KTmAgO$_2$ (space group R-3m) / r²SCAN / formation energy -2.18 eV atom⁻¹
Ba3IrO5 (space group Pnnm) / r²SCAN / formation energy -2.29 eV atom⁻¹
LaPdCu$_2$ (space group Pmma) / r2SCAN+rVV10 / formation energy -0.41 eV atom⁻¹
Ni6Pd8In (space group Cmmm) / r²SCAN / formation energy -0.10 eV atom⁻¹